Simulation summary

Formula	System	Theory	Remark	Result
pristine Ru(0001)	surface Ru atom (bonded to 9 Ru, and to C of the adsorbate; level with the adsorbate-free surface's top heavy atom) beside intact adsorbed HCHO, θ = 0.99 nm⁻²	RPBE ΔSCF on r2SCAN+rVV10 geometries	-	Ru 3d5/2 core-electron binding energy (CEBE) from E$_F$ on a scale anchored to one measured line 279.61 eV; XPS chemical shift of Ru 3d5/2 from the substrate component -0.38 eV
clean (110) surface of RuAl	surface Ru atom (bonded to H, 6 Al and 4 Ru, and to Al of the adsorbate; 0.1 Å above the adsorbate-free surface's top heavy atom) beside reacted AlHMe2 (split into C2H6Al (on Ru) and H (on Ru)), θ = 1.00 nm⁻²	RPBE ΔSCF on r2SCAN+rVV10 geometries	its lab check passed, but had no case like this; its calibration, in a metal, may not carry over; other products may be lower	Ru 3d5/2 core-electron binding energy (CEBE) from E$_F$ on a scale anchored to one measured line 278.79 eV